At the r2SCAN level, zvyagintsevite (Pd$_3$Pb) shows a √⟨v_F²⟩ of 3.54 10⁵ m/s and an intermediate plasma frequency ω$_p$ normalized to the smallest ω$_p$ of 1.0.
According to r2SCAN, hexagonal Sc$_2$TaN$_3$ (#194) has a √⟨v_F²⟩ of 3.76 10⁵ m/s.